[rev-vdW-DF2] bare Ir(111) surface, ordered monolayer of the amine C8H19N (R-NH2 → RNH2*, R = octyl), 4.49 molecules/nm², 2 per cell (remark: this kind of calculation missed its lab check; such tilts were far too large): average chain tilt angle with respect to the surface normal = 35.5 °
[RPBE//r²SCAN+rVV10] Si(111), with one OH on each top Si atom, reaction O-H* + AlMe3 → O-AlMe2* + CH4 (first ligand exchange), in-plane supercell area of 1.15 nm² (remark: not checked against measurements): pre-reaction adsorption energy (negative = energetically favorable) = 0.01 eV, reaction energy from separated reactants to separated products = -1.58 eV, reaction energy from separated reactants to separated products at the most favorable site found = -1.61 eV, E(adsorbed products before desorption) − E(separated reactants) = -1.31 eV
[ωB97M-V//ωB97X-D3(BJ)] the reactant complex of the gas-phase abstraction Ru(PhEt)(chd) + F → Ru(cyclo[CH2CHCHCHCHCH])(PhEt) + HF, doublet; PhEt: ethylbenzene, chd: 1,3-cyclohexadiene (remark: not checked against measurements): enthalpy relative to the separated reactants at 298 K = -242.0 kJ/mol
[PBE0-D3(BJ)/SMD//B3LYP-D4 with no outer waters and a literature proton hydration energy] aqueous-phase deprotonation step [Pt(SO₄)(H₂O)₃] → [Pt(SO₄)(OH)(H₂O)₂]⁻ + H⁺, ligand, in any protonation state: sulfate (remark: the same calculation in ωB97M-V/SMD missed its lab check; the method's mean absolute error on like measurements is 4.1 log units): ionisation constant pKa at 25 °C = 3.6
[PBEsol on r²SCAN geometries] trigonal Nb₂N [P3̄1m, no. 162], Ta interstitial (remark: not checked against measurements; a lower, disordered structure isn't counted; it pushes an atom of Nb off its site): dissolution energy of Ta, referenced to bulk Ta = 7.83 eV
[r²SCAN+rVV10] Ge4SeS3 [P-1], Si on Ge's site, an ordered alloy, on the 2i site with 3 S neighbours at a mean 2.44 Å: net atomic charge of Si from Bader analysis, defect charge state +2 = 2.53 e, net atomic charge of Si from Bader analysis, defect charge state 0 = 1.33 e
[r²SCAN] amorphous ternary oxide containing gallium and zinc in a mole ratio of 1 to 2, Zn atom (bonded to 4 O; to 3 O without the defect; 3.16 Å from the defect) at interstitial H (charge +1; as a hydroxyl; nearest metals Zn at 2.4 Å, Zn at 2.5 Å, Zn at 2.6 Å, Zn at 3.2 Å and Zn at 3.2 Å) (remark: not checked against measurements; a learned potential made the glass; without the cell's charged background, about 0.2 eV higher per unit of positive charge; with the core hole its sign may differ): initial-state chemical shift of the Zn 1s binding energy from its mean in the defect-free film = 0.21 eV, initial-state contribution to the Zn 1s binding energy shift, referenced to the same atom with no defect present = -0.21 eV
[r²SCAN on r²SCAN+rVV10 geometries] β-Si₃N₄(0001) surface with 6.0 NH₂ and 6.0 NH groups per nm², surface N atom (bonded to H and Si, and to Si of the adsorbate; donating an H bond to N; level with the adsorbate-free surface's top heavy atom) beside the adsorbed product of the step N-SiH(NMe2)2* + N2H4 → N-SiH(NMe2)(NHNH2)* + HNMe2 (earlier: SiH(NMe2)3 binds at N-H and loses NMe2 as HNMe2), adsorbed at a surface density of 0.67 × 10¹⁴ per cm² (remark: the product may have lower forms): atoms-in-molecules (AIM) charge on N in the ground state = -2.03 e, N Bader charge (core-hole state, incl. hole charge) = -1.59 e
[PBEsol on rescaled r²SCAN geometries] tetragonal NbAs [I4₁md, no. 109], freestanding 1.13-nm-thick (112)-oriented thin film, thickness: 10 atomic layers, non-equivalent faces, top termination: Nb, top-side adsorbate: Cl (ordered, 3.2 atoms/nm²), T = 300 K, J ∥ [111̄] (remark: not checked against measurements; functionals differ widely on its moments): conductance per unit width in the ballistic limit (Fermi energy shifted by -0.2 eV) = 1.83 G₀/nm, conductance per unit width in the ballistic limit (Fermi energy shifted by -0.1 eV) = 2.77 G₀/nm, conductance per unit width in the ballistic limit (Fermi energy shifted by +0.1 eV) = 2.79 G₀/nm, conductance per unit width in the ballistic limit (Fermi energy shifted by +0.2 eV) = 2.99 G₀/nm
[r²SCAN with HSE06 band edges] cubic ordered Mg₀.₂₅Zn₀.₇₅Se [P4̄3m, no. 215], Ge incorporated on the Se sublattice, ordered alloy, under the most favorable growth conditions for the defect, Δμ_Ge = 0 eV and Δμ_Se = -1.7 eV relative to the elemental phases (remark: not checked against measurements): energy of defect formation with the Fermi level at the gap centre = 2.42 eV
[rev-vdW-DF2] SiH₂I₂/PtSi(011) (b < a < c setting, Si-terminated) with 5.1 F/nm² preadsorbed, in-plane cell area 1.58 nm² (remark: this method missed its lab check on clean surfaces; it may split as it lands): adsorption energy E_ads (negative = bound) = -0.44 eV
[PBEsol] wurtzite Al₀.₆₇Sc₀.₃₃N co-doped with Zn (8.33% of cation sites) and Si (8.33% of cation sites), σ = 0, Al₂₄Sc₁₆Si₄Zn₄N₄₈ SQS (one configuration), homogeneous P reversal, wurtzite → h-BN-like → inverted wurtzite (remark: the same calculation in r2SCAN+rVV10 missed its lab check; real films switch at far lower fields): forward intrinsic coercive field (maximum-slope estimate from the switching path) = 10.6 MV/cm, intrinsic coercive field from max. dE/dP along the path, backward switching = 10.3 MV/cm
[PBEsol] a single Rh adatom on Rh(111) with a quarter monolayer of S (remark: the added element's arrangement is assumed): minimum adatom–S distance in the ground-state adsorption geometry = 2.35 Å, Δz from the clean surface's topmost atom, at the most stable binding site = 0.38 Å, Bader charge in the most favourable adsorption site = 0.17 e, magnitude of the Hirshfeld atomic spin population N↑ − N↓ of the adatom at the minimum-energy site = 0.00 μ_B
[r²SCAN] TaN(001)/amorphous Al₂O₃/TaN(001) with an excess of 4.8 O atoms nm⁻², added C atom (bonded to 1 Ta at 1.82 Å and 2 Al at 1.94 to 2.10 Å; 2.1 Å into the amorphous Al2O3 from the electrode's outer plane) at C on O's site (2.1 Å into the amorphous Al2O3 from the electrode's outer plane) in a stack (remark: one small model of the interface; the stack has a lower, rebuilt form): carbon net charge from Bader partitioning of the ground-state density = -1.83 e, occupancy gain of the atom carrying the core hole (states within about ±1 eV of EF) = -0.02
[r²SCAN] amorphous 3:2:1 indium-gallium-zinc oxide, O atom (bonded to 2 In and 1 Ga at 1.84 to 2.16 Å), pristine structure from quench run 7 (remark: such values missed their lab check; a learned potential made the glass): ¹⁷O quadrupole coupling C_Q (eQV_zz/h) = 2.55 MHz, quadrupole asymmetry parameter η = 0.28
[DD-PBE0 on HSE06 geometries] 4H-SiC, vanadium incorporated on the Si sublattice paired with As incorporated on the Si sublattice, 4H phase, net charge 0, total spin 1, silicon h site and silicon k site, approximate point group Cs: summed spin population Σρ(As) = 0.01 electrons, summed spin population Σρ(C) = 0.04 electrons, summed spin population Σρ(Si) = 0.12 electrons, summed spin population Σρ(V) = 1.82 electrons
[LAK on r²SCAN geometries] amorphous ternary oxide containing gallium and zinc in a mole ratio of 2 to 1, Ga atom (neighbours O at 1.82, 1.85, 1.86 and 1.86 Å; nearest metal Ga at 2.94 Å; 3.04 Å from the defect) at interstitial H (charge +1; as a hydroxyl; nearest metals Zn at 2.4 Å, Zn at 2.5 Å, Ga at 2.6 Å, Zn at 2.7 Å and Ga at 3.0 Å) (remark: such values missed their lab check; a learned potential made the glass; includes a lasting rearrangement of the glass; the sign means little, as η is near 1): ⁷¹Ga NMR quadrupolar coupling parameter C_Q = -12.2 MHz, quadrupole asymmetry parameter η = 0.98
[transition-state theory on r²SCAN+rVV10] silicon (amorphous, hydrogenated, 10 at.% H, cell formula H₁₂Si₁₀₈), reaction Si-Si + H2S → Si-SH + H-Si of one molecule with one Si-Si bond, for cleavage of one 2.35 Å bond selected for a low saddle-point energy, between the attacked Si (bonded to 4 Si) and the leaving Si (bonded to 4 Si, at 99°, 104° and 119° to the bond) (remark: not checked against measurements; a learned potential made the glass; some cells of the glass have a lower form; the highest of 2 saddles; no tunnelling or back reaction): log₁₀ of the pseudo-first-order rate constant per bond in s⁻¹, in equilibrium with gas at 1 bar and 400 °C = 2.1, log₁₀ of the pseudo-first-order rate constant per bond in s⁻¹, in equilibrium with gas at 1 bar and 900 °C = 3.7
[PBEsol on HSE06 geometries] GaN, Li–Li defect pair (Liᵢ–Li_Ga), charge 0, spin 1/2, about Cs symmetry, nucleus: Ga with 4 N at 1.94 to 1.95 Å, 4.36 Å from the atom with the most spin, mean of 2 alike: ⁶⁹Ga quadrupole coupling constant = 2.68 MHz, net unpaired spin inside the atomic Voronoi polyhedron = 0.001 electrons
[r²SCAN with a full core hole] amorphous Ga-Zn oxide (Ga:Zn = 1:1), O atom (neighbours Ga at 1.91 Å (which has 5 O), Zn at 1.98 Å (4 O), Zn at 2.00 Å (5 O), Zn at 2.02 Å (4 O)), defect-free, quenched sample 8, 1 eV broadening, energy scale calibrated to ZnO's measured peak (remark: such values missed their lab check; a learned potential made the glass): leading-edge position of the O K-edge XAS at σ_abs = 0.25 Mb = 532.37 eV, absorption-weighted mean photon energy ⟨E⟩ at the O K edge from 528 to 548 eV = 538.89 eV, O K-edge XAS peak position (1st of 3 peaks) = 535.8 eV, E_peak (O K-edge XAS, 2nd of 3 peaks) = 537.6 eV, O K-edge XAS peak energy E_peak (3rd of 3) = 541.3 eV
[PBEsol on HSE06 geometries] GaAs, Ti interstitial, charge +2, spin 1, about C3v symmetry, nucleus: Ti with 4 Ga at 2.66 to 2.71 Å and 6 As at 2.79 to 2.87 Å, part of the defect and with the most spin: net unpaired spin inside the atomic Voronoi polyhedron = 1.436 electrons
[HSE06] Si vacancy with added H near the interface of HfO2/SiO2 on Si(001), interface 1 (SiO₂ on the upper Si(001) face), 3.0 Å into the Si (remark: one site in one model; this method missed its lab check): isotropic HFCC (29Si) of the atom with the largest spin population, charge state 0 = -266.5 MHz
[PBEsol on HSE06 geometries] m-ZrO₂, Si–Si defect pair (Si_Zr–Si_Zr), charge -1, spin 1/2, about C1 symmetry, nucleus: Si with 6 O at 1.78 to 1.87 Å, part of the defect, 3.31 Å from the atom with the most spin (remark: this charge is never the stable one; the isotropic part lacks core polarization): isotropic hyperfine interaction with the ²⁹Si nucleus = -93.8 MHz, anisotropic ²⁹Si hyperfine constant b (A∥ = a + 2b) = -1.31 MHz
[HSE06 on r²SCAN geometries] amorphous ternary oxide containing indium and gallium in a mole ratio of 1 to 5, O atom (bonded to 1 In and 2 Ga; 2.26 Å from the defect) at interstitial H (charge -1; as a hydroxyl; nearest metals Ga at 2.6 Å, Ga at 2.7 Å, Ga at 2.8 Å, Ga at 2.9 Å and Ga at 3.0 Å) (remark: such values missed their lab check; a learned potential made the glass; metals trap two of the electrons, and in HSE06 such forms are almost never as stable as charge +1; includes a lasting rearrangement of the glass): ¹⁷O quadrupole coupling C_Q (eQV_zz/h) = 5.03 MHz
[LC-ωPBE-D3(BJ)/SMD//B3LYP-D4] aqueous-phase Ge–O hydrolysis of GeF₃-OSiH₃, a cluster mimicking the oxide on SiGe, with H₃O⁺ as the acid, 3 extra explicit H2O, [etchant] = 1 M, associative pathway (remark: this method missed its lab check): G(first intermediate, adduct) − G(separated reactants) at 25 °C = 23.6 kJ/mol, relative free energy of TS2 at 25 °C (Ge-O bond formation, separated reactants taken as zero) = 24.8 kJ/mol, free energy of intermediate 2 (an adduct) with respect to the isolated reactants at 25 °C = 1.4 kJ/mol, free energy of the H-transfer transition state TS3 relative to the isolated reactants at 25 °C = 17.9 kJ/mol, Int3 adduct free energy vs. free reactants (25 °C) = 2.2 kJ/mol, Gibbs free energy of the fourth intermediate (adduct) relative to the separated reactants at 25 °C = 8.8 kJ/mol
[RPBE//rev-vdW-DF2] TaCl₅ adsorbate on Si-terminated TaSi₂(101̄2) bearing 6.5 I atoms nm⁻², in-plane cell area 1.53 nm² (remark: the same calculation in rev-vdW-DF2 missed its lab check on clean surfaces; the surface itself rearranges; an adsorbed state may be short-lived; the search may have missed a lower arrangement of the layer; the clean surface was searched harder than the layer; it binds differently on the clean surface): adsorption energy difference from the bare surface (positive if weaker) = 0.49 eV
[r²SCAN ΔSCF] amorphous In-Ga-Zn oxide (In:Ga:Zn = 1:3:2), hydroxyl's O at interstitial H (charge -1; with two electrons trapped on metals) (remark: a learned potential made the glass; without the cell's charged background, about 0.2 eV higher per unit of positive charge; some sites may ionize in a larger cell; some sites include a lasting rearrangement of the glass; most sites are probably less stable than at charge +1): O 1s ⟨ΔEb⟩ over 33 sites (zero at the mean O binding energy of the film without defects) = 0.87 eV, O 1s core-level shift (CLS) from the mean O 1s BE of the defect-free film, minimum across 33 sites = -0.20 eV, XPS binding-energy shift of O 1s from the oxygen average in the defect-free film (highest value among 33 sites) = 1.88 eV, average O 1s binding energy of the 8 sites bonded to 1 Ga and 1 Zn minus the average for O in the defect-free film = 1.02 eV, O 1s XPS binding-energy shift from the element's average in the defect-free film (mean over the 7 sites with a bonding environment of 1 In, 1 Ga and 1 Zn) = 0.78 eV, average O 1s binding energy of the 4 sites bonded to 1 In and 1 Zn minus the average for O in the defect-free film = 0.40 eV
[LAK on r²SCAN geometries] BAs (F-43m) with a substitutional carbon concentration of 1.1×10²¹ cm⁻³ (3.12% of the arsenic sublattice), neutral dopants on a regular lattice, r2SCAN cell of the dopant-free crystal, SOC off (remark: not checked against measurements): valence band maximum relative to the Fermi level = 0.372 eV, EC − EF = 2.080 eV
[r²SCAN] amorphous Ga-Zn oxide (Ga:Zn = 5:1), O atom (bonded to 2 Ga and 1 Zn; 3.86 Å from the defect) at an O vacancy with one H 3.9 Å away (charge +1; as H on metal; the missing O was bonded to 3 Ga; the metals nearest to the vacant site are Ga at 1.8 Å, Ga at 2.1 Å, Ga at 2.4 Å, Ga at 2.9 Å and Ga at 3.2 Å) (remark: such values missed their lab check; a learned potential made the glass; the sign means little, as η is near 1): ¹⁷O quadrupole coupling C_Q (eQV_zz/h) = -5.14 MHz, quadrupole asymmetry parameter η = 0.98
[ωB97M-V/SMD//B3LYP-D4] aqueous cleavage of the Hf-O bond of Hf(OH)3-OAl(OH)2(H2O) (a cluster model of doped or mixed HfO2) by F⁻, 3 additional explicit H₂O, etchant at 1 mol L⁻¹, path starting with binding of the new group at the metal center (remark: this method missed its lab check; the change with temperature is unreliable; the metal has fewer neighbors than in many solids, so may react far more easily than its film; the metal may hold too few waters; ωB97M-V's barriers on metals are below measured ones; forms with a further bridge, which can be much lower, were left out): effective activation Gibbs energy at 80 °C (maximum rise above the lowest preceding minimum, reactants included) = 51.5 kJ/mol, log10(k_Eyring/s⁻¹) per bond at 80 °C with 1 mol/L etchant = 5.3
[r²SCAN] 2H-WS₂ [P6₃/mmc, no. 194], vacancy–C defect pair (V_W–C_S), 2H polytype, at the measured lattice, charge 0, C1 symmetry, local vibrational mode: the 5th highest of 6, mostly of atoms other than the defect's C, in a phonon gap: normalized kinetic energy distribution (KED) weight in the mode for a neighboring S atom 1.80 Å away from the defect's C = 0.40, normalized kinetic energy distribution (KED) weight in the mode for a neighboring S atom 1.81 Å away from the defect's C = 0.18, fraction of the mode's kinetic energy on a nearby S atom (larger contribution of 2 such atoms) = 0.10, normalized kinetic energy distribution (KED) weight in the mode for a neighboring S atom 1.79 Å away from the defect's C = 0.05, fractional contribution to the mode kinetic energy from a W neighbour 2.21 Å away from the C of the defect = 0.05, kinetic energy distribution (KED) fraction for the C atom in the defect = 0.03
[LDA] Co-doped rocksalt ZnO with 16.7% of the cation sites substituted, σ = 0, single SQS configuration, Zn₄₀Co₈O₄₈ (remark: the same calculation in HSE06 missed its lab check): calculated bandgap (counting any defect levels) = 0.00 eV